DFT results

1. W2SiGe3 (space group Amm2): PET-OMAD-S (machine-learned potential) (remark: doubtful: the cell and its end members may not have kept one structure) enthalpy of mixing ΔH_mix from the Cmcm end members WSi2 and WGe2 25.00 meV/atom